Computed values

LiPbGaF₆ (space group P3̄1c) | r2SCAN meta-GGA | formation energy -2.88 eV per atom
Ag2MoO5 (space group P-1) | r2SCAN+U | formation energy -1.03 eV per atom
beta-mercuric sulfide (space group F4̄3m) | r2SCAN+rVV10 | formation energy -0.20 eV per atom [expt.: formation enthalpy = -53.6 kJ/mol (black, cubic)]
Mg₉Sb₂Te₆ (space group P3̄m1) | r2SCAN+rVV10 | formation energy -0.83 eV per atom
double perovskite Mn₂FeSbO₆ | r2SCAN+U | formation energy -1.83 eV per atom
ZnNi₆O₈ (space group Fm3̄m) | r2SCAN meta-GGA | formation energy -1.06 eV per atom
Zn8Se7S (space group F-43m) | r2SCAN meta-GGA | formation energy -0.86 eV per atom
Zn3CoSe4 (space group I-42m) | r2SCAN meta-GGA | formation energy -0.70 eV per atom
Ca₂BN₂H (space group Pnma) | r2SCAN meta-GGA | formation energy -1.21 eV per atom
BaSrC₃ (space group P1̄) | r2SCAN+rVV10 | formation energy -0.16 eV per atom
La₄O (space group P3m1) | r2SCAN meta-GGA | formation energy -1.20 eV per atom
Cu₂ThTe₃ (space group Cmcm) | r2SCAN+rVV10 | formation energy -0.72 eV per atom
CrPt₄Ga₂ (space group P1̄) | r2SCAN meta-GGA | formation energy -0.50 eV per atom
hafnium carbodiimide (Hf(CN₂)₂) (space group P4₂/mnm) | r2SCAN meta-GGA | formation energy -0.59 eV per atom
HfGeSi (space group Cmcm) | DFT (PBEsol) | formation energy -0.60 eV per atom
PtBe (space group P2₁3) | r2SCAN meta-GGA | formation energy -0.65 eV per atom
La2Y8HgN10 (space group I4/mmm) | r2SCAN meta-GGA | formation energy -1.75 eV per atom
BaMg₁₆Zn₁₅Te₃₂ (space group F222) | HSEsol | formation energy -0.81 eV per atom
Ga3CrO6 (space group P-4m2) | r2SCAN+U | formation energy -2.21 eV per atom
Ca₄NiCo₃Si₈O₂₄ (space group P1) | r2SCAN+U | formation energy -2.88 eV per atom
Mg₇Mn₂O₁₀ (space group C2) | HSE06 hybrid DFT | formation energy -2.52 eV per atom
Ca₂₃ThHfW₇O₄₈ (space group P1̄) | r2SCANh | formation energy -3.09 eV per atom
Li3SiS (space group R-3m) | r2SCAN meta-GGA | formation energy -0.96 eV per atom
CuMg₂AlTe₄ (space group I4̄) | r2SCAN meta-GGA | formation energy -0.72 eV per atom